Simulation summary

Crystal; Space group; System; Method; Result
NaLiMgTe₂; I4̄m2; -; r2SCAN meta-GGA; electron effective mass 0.21 m_e
Rb2Zn2OSe2; C2/m; +2% uniaxial strain along [100]; PET-OMat-S+D3(BJ) (machine-learned potential); "energy relative to the unstrained cell 2.377 meV/atom; uniaxial stress, positive in tension 1.581 GPa"